First-principles data

| Crystal | Space group | Theory | Remark | Energy relative to the I-4m2 order [meV/atom] |
|---|---|---|---|---|
| orthorhombic GeSc2Te4 | Cccm | PBE0 | doubtful: it includes the strain energy of another functional's geometry | 7.220 |
| orthorhombic Ga2InN3 | C2221 | PET-OMat-S (machine-learned potential) | - | -7.983 |
| orthorhombic Hg3SeTe2 | C222 | PET-OMat-S (machine-learned potential) | - | -0.963 |
| orthorhombic Al3PAs2 | C222 | SCAN | doubtful: it includes the strain energy of another functional's geometry | -0.535 |
| In2AlAs3 | C222 | r²SCAN | doubtful: it includes the strain energy of another functional's geometry | -4.512 |
| orthorhombic Zn2MgO3 | C222 | RPBE | doubtful: it includes the strain energy of another functional's geometry | -1.875 |
| orthorhombic Al3As2Sb | C2221 | PBEsol+D3 | doubtful: it includes the strain energy of another functional's geometry | -7.035 |
| Ga3PSb2 | C222 | GGA-PBE | - | -7.727 |
| In2AlSb3 | C2221 | GGA-PBEsol | - | -4.740 |
| Ga3P2As | C2221 | MACE-MPA-0 (machine-learned potential) | - | -7.030 |